First-principles data

ordered PtHg<sub>0.25</sub>Zn<sub>0.75</sub> [P4/mmm, #123] by phonons alone in PBEsol, at 300 K → electronic mean free path ℓ at T = 300 K 31.1 nm
NaCl-type scandium monoxide by phonons alone in PBEsol, at 300 K → electronic mean free path ℓ at T = 300 K 2.9 nm